| Compound | Space group | System | Functional | Remark | Result |
|---|---|---|---|---|---|
| gaseous ZrFCl2 | - | name: dichlorofluorozirconium | ωB97M-V//ωB97X-D3(BJ) | a ground state's spin is unsure | Zr 4d share of the extra electron's orbital in the relaxed anion 58 %; Zr 5s share of the extra electron's orbital in the relaxed anion 38 %; root-mean-square radius of the extra electron's orbital in the relaxed anion 1.9 Å |
| freestanding (110)-oriented monoclinic Hf0.5Zr0.5O2 (P21/c) thin film with a thickness of 7 cation layers | - | alternating Hf and Zr planes, bare surfaces | r²SCAN+rVV10 | not checked against measurements | mean bond length in cation layer 1 (counted from the face with the higher vacuum level) 2.039 Å; mean bond length in cation layer 2 (counted from the face with the higher vacuum level) 2.146 Å; mean bond length in cation layer 3 (counted from the face with the higher vacuum level) 2.133 Å; mean bond length in cation layer 4 (counted from the face with the higher vacuum level) 2.133 Å; mean bond length in cation layer 5 (counted from the face with the higher vacuum level) 2.127 Å; mean bond length in cation layer 6 (counted from the face with the higher vacuum level) 2.130 Å |
| amorphous In-Ga-Zn-O (In:Ga:Zn = 1:3:2) | - | O atom (bonded to 2 Ga and 1 Zn; 3.94 Å from the defect) at interstitial H (charge +1; as a hydroxyl; nearest metals Ga at 2.3 Å, Zn at 2.4 Å, Ga at 3.3 Å, Zn at 3.3 Å and Zn at 3.4 Å) | LAK on r²SCAN geometries | such values missed their lab check; a learned potential made the glass | quadrupole coupling C_Q of ¹⁷O 5.22 MHz |
| Ce-doped m-Hf0.5Zr0.5O2 (P21/c), 9.38 cat% Ce | - | σ = 0, single SQS configuration, Zr15Hf14Ce3O64 | r²SCAN+rVV10 | not checked against measurements | mean optical permittivity 4.92 |
| dissociation of adsorbed SiCl2I2 into SiClI2* and Cl* on Si-terminated NbSi2(10-12) | - | - | RPBE//rev-vdW-DF2 | only an estimate, as no saddle converged | energy of the transition state relative to the gas-phase reactant 0.61 eV |
| α-cristobalite SiO2(101) slab terminated by 4.9 single Si–OH groups per nm² of surface | - | etch step (*O)3ZrF + HF(g) → (*O)2ZrF2···*OH (HF adding across the Zr-O back bond; Zr in place of the reacting Si atom), in-plane cell area of 1.63 nm² | RPBE//r²SCAN+rVV10 | r2SCAN+rVV10 missed its lab check on barriers; a lower adsorbed state, with the proton already passed, may exist; a lower path may exist | activation barrier (from the adsorbed state) 0.32 eV |
| gas-phase reaction VOCl3 + NH3 → VOCl2(NH2) + HCl | - | - | transition-state theory on ωB97M-V//PBE0-D3(BJ) | not checked against measurements; the barrier from the reactants' complex may be much higher | log10 of the rate per molecule in s⁻¹ under 100 Pa of the co-reactant (200 °C) -5.8; log10 of the rate per molecule in s⁻¹ under 100 Pa of the co-reactant (300 °C) -4.3; log10 of the rate per molecule in s⁻¹ under 100 Pa of the co-reactant (400 °C) -3.2 |
| vanadium and nitrogen co-doped monoclinic HfO2 (P21/c) with cation-site and anion-site dopant fractions of 3.12% and 1.56% respectively | - | σ = 0, single SQS configuration, Hf31VO63N | r2SCAN | not checked against measurements | shortest edge of the pseudocubic cell 5.111 Å; middle edge of the pseudocubic cell 5.169 Å; longest edge of the pseudocubic cell 5.293 Å |
| a Ge dangling bond (backed by three Ge) with N in place of the Ge near the interface of Al2O3 on Ge(001) | - | 0.3 Å into the Ge from interface 1, the upper (001) face of Ge against Al2O3 | HSE06 | one site in one model | net spin moment (charge state 0) 0.00 μB; length of the N atom's shortest bond, to Ge (charge state 0) 1.889 Å; intrinsic atomic orbital (IAO) charge of the N atom (charge state 0) -0.83 e |
| an isolated pair of neutral Ne and V atoms | - | lowest electronic state found, spin-unrestricted | scalar-relativistic LDA | unlike r2SCAN's | net number of unpaired spins (0.15 Å apart) 1; net number of unpaired spins (1.3 Å apart) 3; net number of unpaired spins (1.4 Å apart) 3 |
| hydroxylated anatase TiO2(001), with 4.7 terminal OH per nm² | - | reaction O-H* + Ti(OiPr)4 → O-Ti(OiPr)3* + iPrOH (first ligand exchange), 1.28 nm² cell | ωB97M-V//r²SCAN+rVV10 | not checked against measurements | adsorption energy before reaction (negative if bound) -1.55 eV; reaction energy (from the separated reactants to the separated products) -0.58 eV; reaction energy (from the separated reactants to the separated products, at the best site found) -1.24 eV; reaction energy (from the separated reactants to the adsorbed products, before desorption) -1.47 eV; desorption energy of the gaseous product 0.89 eV |
| TiAl3 | I4/mmm | iridium-on-aluminum substitution, most stable of the symmetry-inequivalent sites | r2SCAN | not checked against measurements | solution energy (against bulk Ir and bulk Al) -0.45 eV |
| gas-phase reaction Ni(CO)3(PH3) → Ni(CO)2(PH3) + CO | - | - | a collision-limit estimate on ωB97M-V//PBE0-D3(BJ) | not checked against measurements; unsure, as CCSD(T) disagrees | log10 of an upper bound on the high-pressure rate constant in s⁻¹ (200 °C) 7.2; log10 of an upper bound on the high-pressure rate constant in s⁻¹ (300 °C) 9.2; log10 of an upper bound on the high-pressure rate constant in s⁻¹ (400 °C) 10.5 |
| gas-phase proton-transfer reaction MoO2I2 + HCOOH → MoO2(HCOO)I + HI | - | - | ωB97M-V//ωB97X-D3(BJ) | - | Eckart tunneling factor at the highest transition state (100 °C) 1; Eckart tunneling factor at the highest transition state (200 °C) 1; Eckart tunneling factor at the highest transition state (300 °C) 1; Eckart tunneling factor at the highest transition state (400 °C) 1 |
| bare W(110) | - | bis(ethylcyclopentadienyl)ruthenium adsorbed on a full inhibitor layer of (dimethylamino)trimethylsilane (bound by SiMe3(NMe2) → SiC5H14N* + ½ H2; 2.0 per nm²), less one molecule per cell,, 1.48 nm² cell | transition-state theory on r²SCAN+rVV10 | not checked against measurements; with estimated vibrations | Arrhenius activation energy of molecular desorption (250 °C) 1.63 eV; log10 of the prefactor of molecular desorption in s⁻¹ (250 °C) 18.7; log10 of the rate constant of molecular desorption in s⁻¹ (150 °C) -0.8; log10 of the rate constant of molecular desorption in s⁻¹ (250 °C) 3.0; log10 of the rate constant of molecular desorption in s⁻¹ (350 °C) 5.5 |
| Ni3Al | Pm-3m | interstitial F, most stable site, F next to 1 Al and 3 Ni | r2SCAN | run without spin, though r2SCAN would give the crystal moments | vibrational energy ħω of F in the fixed host (lowest of three modes) 53 meV; vibrational energy ħω of F in the fixed host (middle of three modes) 53 meV; vibrational energy ħω of F in the fixed host (highest of three modes) 58 meV |